First-principles data

Crystal & Case & Theory & Remark & Defect charge q stable over the whole Al$_{0.25}$Ga$_{0.75}$N bandgap [e] \\
\hline
N dangling bond (backed by two Ga and one Al) with O in place of the N near the interface of SiO2 on the polar faces of Al0.25Ga0.75N & 1.1 Å from the SiO$_2$/N-face Al$_{0.25}$Ga$_{0.75}$N(000-1) interface (interface 2), on the Al$_{0.25}$Ga$_{0.75}$N side & HSE06 & one site in one model; shallow levels aren't counted & 0.00 \\
N dangling bond (backed by three Al) with added H near the interface of Al2O3 on Al0.25Ga0.75N(0001) & 1.3 Å from the Al$_2$O$_3$/N-face Al$_{0.25}$Ga$_{0.75}$N(000-1) interface (interface 2), on the Al$_{0.25}$Ga$_{0.75}$N side & r2SCAN & one site in one model; shallow levels aren't counted; a lower structure may be missing & 0.00 \\